Calculated properties

gaseous InCl2(OSiH3), name: dichloro(siloxo)indium; binary-encounter-Bethe (BEB) theory on G0W0 levels//ωB97X-D3(BJ) (remark: not checked against measurements); total electron-impact ionization cross section Q_ion(12 eV) 0.0756 Å²; total electron-impact ionization cross section Q_ion(15 eV) 1.99 Å²; total electron-impact ionization cross section Q_ion(20 eV) 5.79 Å²; total electron-impact ionization cross section Q_ion(30 eV) 10.9 Å²; total electron-impact ionization cross section Q_ion(50 eV) 15.1 Å²; total electron-impact ionization cross section Q_ion(70 eV) 16.0 Å²
gaseous GaH3(PH3), name: trihydrido(phosphine)gallium; binary-encounter-Bethe (BEB) theory on G0W0 levels//ωB97X-D3(BJ) (remark: not checked against measurements); total electron-impact ionization cross section Q_ion(12 eV) 0.565 Å²; total electron-impact ionization cross section Q_ion(15 eV) 1.77 Å²; total electron-impact ionization cross section Q_ion(20 eV) 4.16 Å²; total electron-impact ionization cross section Q_ion(30 eV) 7.18 Å²; total electron-impact ionization cross section Q_ion(50 eV) 9.27 Å²; total electron-impact ionization cross section Q_ion(70 eV) 9.49 Å²
gaseous HfF4(NMe3), name: tetrafluoro(trimethylamine)hafnium; binary-encounter-Bethe (BEB) theory on G0W0 levels//ωB97X-D3(BJ) (remark: not checked against measurements); total electron-impact ionization cross section Q_ion(12 eV) 0.0593 Å²; total electron-impact ionization cross section Q_ion(15 eV) 0.575 Å²; total electron-impact ionization cross section Q_ion(20 eV) 4.04 Å²; total electron-impact ionization cross section Q_ion(30 eV) 10.0 Å²; total electron-impact ionization cross section Q_ion(50 eV) 16.0 Å²; total electron-impact ionization cross section Q_ion(70 eV) 18.1 Å²
gaseous SnMeBr3, name: tribromo(methyl)tin; binary-encounter-Bethe (BEB) theory on Hartree-Fock orbitals with an ωB97M-V threshold (remark: not checked against measurements); total electron-impact ionization cross section Q_ion(12 eV) 0.430 Å²
gaseous SnH2(OH)2, name: dihydridodihydroxotin; binary-encounter-Bethe (BEB) theory on Hartree-Fock orbitals with an ωB97M-V threshold (remark: not checked against measurements); total electron-impact ionization cross section Q_ion(12 eV) 0.0638 Å²
gaseous HfOBr2, name: dibromooxohafnium; binary-encounter-Bethe (BEB) theory on G0W0 levels//ωB97X-D3(BJ) (remark: not checked against measurements); total electron-impact ionization cross section Q_ion(12 eV) 0.372 Å²; total electron-impact ionization cross section Q_ion(15 eV) 2.79 Å²; total electron-impact ionization cross section Q_ion(20 eV) 6.33 Å²; total electron-impact ionization cross section Q_ion(30 eV) 10.6 Å²; total electron-impact ionization cross section Q_ion(50 eV) 13.6 Å²; total electron-impact ionization cross section Q_ion(70 eV) 14.1 Å²
gaseous SO2(OH), name: hydroxodioxosulfur; binary-encounter-Bethe (BEB) theory on G0W0 levels//ωB97X-D3(BJ) (remark: not checked against measurements); total electron-impact ionization cross section Q_ion(12 eV) 0.0360 Å²; total electron-impact ionization cross section Q_ion(15 eV) 0.392 Å²; total electron-impact ionization cross section Q_ion(20 eV) 1.64 Å²; total electron-impact ionization cross section Q_ion(30 eV) 3.98 Å²; total electron-impact ionization cross section Q_ion(50 eV) 6.38 Å²; total electron-impact ionization cross section Q_ion(70 eV) 7.24 Å²
gaseous SiMe3(OAc), name: (acetato)trimethylsilane; binary-encounter-Bethe (BEB) theory on G0W0 levels//ωB97X-D3(BJ) (remark: not checked against measurements); total electron-impact ionization cross section Q_ion(12 eV) 0.312 Å²; total electron-impact ionization cross section Q_ion(15 eV) 1.86 Å²; total electron-impact ionization cross section Q_ion(20 eV) 6.44 Å²; total electron-impact ionization cross section Q_ion(30 eV) 13.3 Å²; total electron-impact ionization cross section Q_ion(50 eV) 19.0 Å²; total electron-impact ionization cross section Q_ion(70 eV) 20.4 Å²
gaseous RuF2(CO)2, name: dicarbonyldifluororuthenium; binary-encounter-Bethe (BEB) theory on G0W0 levels//ωB97X-D3(BJ) (remark: not checked against measurements; a ground state's spin is unsure); total electron-impact ionization cross section Q_ion(12 eV) 0.241 Å²; total electron-impact ionization cross section Q_ion(15 eV) 1.00 Å²; total electron-impact ionization cross section Q_ion(20 eV) 3.22 Å²; total electron-impact ionization cross section Q_ion(30 eV) 7.32 Å²; total electron-impact ionization cross section Q_ion(50 eV) 11.3 Å²; total electron-impact ionization cross section Q_ion(70 eV) 12.8 Å²
gaseous Sn(SiCl3)Cl3, name: trichloro(trichlorosilyl)tin; binary-encounter-Bethe (BEB) theory on G0W0 levels//ωB97X-D3(BJ) (remark: not checked against measurements); total electron-impact ionization cross section Q_ion(12 eV) 0.145 Å²; total electron-impact ionization cross section Q_ion(15 eV) 3.09 Å²; total electron-impact ionization cross section Q_ion(20 eV) 9.63 Å²; total electron-impact ionization cross section Q_ion(30 eV) 18.3 Å²; total electron-impact ionization cross section Q_ion(50 eV) 24.8 Å²; total electron-impact ionization cross section Q_ion(70 eV) 25.7 Å²
gaseous CFBr2I, name: dibromofluoroiodomethane; binary-encounter-Bethe (BEB) theory on G0W0 levels//ωB97X-D3(BJ) (remark: not checked against measurements); total electron-impact ionization cross section Q_ion(12 eV) 0.974 Å²; total electron-impact ionization cross section Q_ion(15 eV) 3.55 Å²; total electron-impact ionization cross section Q_ion(20 eV) 7.29 Å²; total electron-impact ionization cross section Q_ion(30 eV) 12.1 Å²; total electron-impact ionization cross section Q_ion(50 eV) 15.6 Å²; total electron-impact ionization cross section Q_ion(70 eV) 16.0 Å²
gaseous SiH2(OMe)2, name: dimethoxysilane; binary-encounter-Bethe (BEB) theory on G0W0 levels//ωB97X-D3(BJ) (remark: not checked against measurements); total electron-impact ionization cross section Q_ion(12 eV) 0.153 Å²; total electron-impact ionization cross section Q_ion(15 eV) 1.18 Å²; total electron-impact ionization cross section Q_ion(20 eV) 3.87 Å²; total electron-impact ionization cross section Q_ion(30 eV) 8.16 Å²; total electron-impact ionization cross section Q_ion(50 eV) 11.9 Å²; total electron-impact ionization cross section Q_ion(70 eV) 12.9 Å²